crystal & symmetry & system & theory & remark & result \\
\hline
hexagonal TiRbBr$_{3}$ & P6$_{3}$/mmc, No. 194 & (11-20) biaxial strain, ε = -0.8% & DFT-r2SCAN & doubtful: the k-mesh, or the interpolation on it, may be too coarse & largest spin moment on one atom 1.096 μB \\
HfTaW6S12Se4 & Imm2 & - & GFN1-xTB (tight binding) & - & density of states within about 0.4 eV of the Fermi level 0.275 states/eV per atom \\